Formula; System; Method; Remark; Bader charge on Sr at the site of attack [e]; Partial charge (Bader) on the leaving O [e]; Bader charge of the nitrogen from the molecule [e]; Bader charge on the transferred H atom [e]
vitreous SrTiO3; reaction Sr-O + NH3 → Sr-NH2 + H-O of one molecule with one Sr-O bond, at one 2.5 Å bond picked as typical, with the attacked Sr bonded to 8 O, and the leaving O to 1 Ti and 4 Sr at angles of 87°, 95°, 104° and 105° to the bond, at the transition state; r2SCAN+rVV10; "a learned potential made the glass; other bonds change too; the attacked bond doesn't fully break"; 1.61; -1.35; -1.35; 0.56